Simulation summary

## Al4 Ru5 Ta1 (P-1), neutral Ru vacancy (V_{Ru}) (next to 6 Al, 6 Ru and 2 Ta), supercell size: 30 atoms, reference: pure elements
r2SCAN meta-GGA results
energy of formation: 2.19 eV